Simulation summary

When Ag4SiGeS6 (Cm) is calculated with DFT (LDA), the average electron effective mass is 0.18 m₀.
When Mg3Sn3S2Te4 (P4mm) is calculated with TASK, the calculated electronic band gap is 0.00 eV.
When PbAs2O6 (P-31m) (on the lattice of PbV2O6) is calculated with rSCAN, the average electron effective mass is 0.38 m₀.
We ran vdW-DF-cx on Mn2MoS2Se4 (P3m1) and found that its density of states N(E) averaged over approximately E_F ± 0.2 eV is 0.581 states/eV per atom, its DOS spin polarization near E_F is -35.73 % and its maximum atom-resolved spin moment is 2.634 Bohr magnetons.
When HfZrSiO6 (P3m1) is calculated with DFT-PBEsol, the formation energy per atom is -2.93 eV per atom.
When Sr2LuAsO6 (C2/m) (in the Sr2LuSbO6 lattice) is calculated with DFT (LDA), the calculated electronic band gap is 2.60 eV.
We ran DFT-PBEsol on Rb2AgLaCl6 (Fm-3m) (under biaxial strain of -0.75% in the (110) plane) and found that its volume per atom is 31.1 Å³ per atom.
When Ga4AlAs5 (I-4) ((001) plane strained biaxially by +1.5%, remaining dimensions unchanged) is calculated with MACE-MPA-0 (machine-learned potential), the min. optical phonon freq. at Γ (imag. as negative) is 84.29 cm-1.